CdTl4Sb4S (R3m)
functional: PET-MAD-S 1.6 (machine-learned potential)
elastic constant C44: 13.03 GPa
Poisson's ratio (Hill average): 0.339
longitudinal speed of sound in a polycrystal: 2.970 km/s
transverse speed of sound in a polycrystal: 1.466 km/s
elastic Debye temperature: 149.7 K

V2Al3 (C2/m)
functional: HSE06
bulk modulus: 141 GPa

MnNbVO6 (P1)
functional: PBEsol
volume: 13.8 Å³ per atom

CsMg4Bi3 (P4/mmm)
functional: HSE03
lowest optical phonon at the zone centre (negative if imaginary): 36.43 cm⁻¹

Tl3SbS3 (Cm)
functional: r²SCAN+SOC
calculated band gap: 0.00 eV
lab value: Tl3SbS3 (R3m): band gap 1.8 eV

IrAuSn4 (P4/mmm)
functional: HSE06
volume: 23.0 Å³ per atom

RhPdAg4 (Pmmm)
functional: N12
density of states within about 0.2 eV of the Fermi level: 0.552 states/eV per atom
spin polarisation near the Fermi level: -26.90 %
largest spin moment on one atom: 0.509 μB

Y2ZrZn (P4mm), on the lattice of Sc2ZrZn
functional: HSE06
calculated band gap: 0.00 eV